Computed values

Task: estimate the DFT-PBEsol result for SnAuMgAg (#216) (P = 4.5 GPa).
Answer: density of states within about 0.2 eV of the Fermi level 0.289 states/eV per atom and mean Fermi velocity 8.820 10⁵ m/s

Task: estimate the DFT-PBE result for Mg3In3Si2 (Pm) (-3.6% biaxial strain in the (001) plane, other dimensions held).
Answer: density of states within about 0.2 eV of the Fermi level 0.340 states/eV per atom, energy relative to the unstrained cell 20.95 meV/atom and mean in-plane stress, positive in tension -4.436 GPa

Q: What does MACE-MPA-0 (machine-learned potential) give for GaFeMn (#194)?
A: The shear modulus (Hill average) is 64.23 GPa, the Young's modulus (Hill average) is 164.6 GPa, the elastic constant C11 is 267.7 GPa, the elastic constant C12 is 111.1 GPa, the elastic constant C13 is 40.96 GPa and the elastic constant C33 is 225.1 GPa.

Task: estimate the MACE-MPA-0 (machine-learned potential) result for Al₂LuScO₆ (#121) (remark: without LO-TO splitting).
Answer: highest zone-center phonon 835 cm⁻¹

Task: estimate the DFT-PBE result for Ca₃H₂I₄ (#139).
Answer: computed smallest direct gap 2.788 eV

Task: estimate the DFT (LDA) result for TiZrPb₂O₆ (#123) (P = 2.5 GPa).
Answer: hole mass (harmonic mean over directions) 0.413 m_e

Task: estimate the CHGNet 0.3.0 (machine-learned potential) result for LaLuAl2O6 (I-42m).
Answer: volume 10.6 Å³ per atom

Task: estimate the PET-OMat-S (machine-learned potential) result for RuNbS₄ (#14) (P = 5 GPa).
Answer: volume 16.4 Å³ per atom